LuBa2BO2N2 in C2/m
functional: HSEsol
formation energy: -2.17 eV per atom

Pt8Mg3Te11 in P-3
functional: r2SCAN
volumetric mass density: 8.20 g/cm3
E_compound − E_competing phases: 50 meV atom⁻¹
cohesive energy E_c: 3.96 eV per atom
density of states at the Fermi level: 0.34 per eV per atom

Bi2MgO6 in P-31m
functional: HSE06
calculated smallest direct gap: 2.92 eV
calculated electronic band gap E_g with SOC included: 2.81 eV
volumetric mass density: 5.96 g/cm3
E_compound − E_competing phases: 213 meV atom⁻¹
experimental value: Bi2MgO6 (P42/mnm): optical gap = 1.61 eV (diffuse reflectance); Bi2MgO6 (trirutile, P42/mnm): band gap = 1.61 eV

Ta7La7CaSeO32 in P1
functional: r²SCANh
calculated band gap E_g: 4.23 eV